Crystal, Case, Theory, Remark, Co-adsorption energy of both molecules before reaction (negative if bound) [eV], Reaction energy (from the separated reactants to the separated products) [eV], "Reaction energy (from the separated reactants to the adsorbed products, before desorption) [eV]", Desorption energy of the gaseous product [eV]
non-crystalline SiO2 with free OH at an areal density of 1.4 nm⁻², "etch step (*O)3SiF + HF(g) + NH3(g) → (*O)2SiF2 + *OH + NH3(g) (HF breaking the Si-O back bond, with NH3 as the proton's relay), at the Si that starts bonded to F at 1.58, O at 1.63, O at 1.63 and O at 1.65 Å, whose 1.65 Å bond breaks, 1.45 nm² cell", HSE06-D3(BJ)//r2SCAN+rVV10 with a ωB97M-V cluster correction, "not checked against measurements; one patch of a glass that a learned potential made; one site of one small amorphous model; the surface is metastable, as it has a lower form", -1.10, -1.99, -2.54, 0.55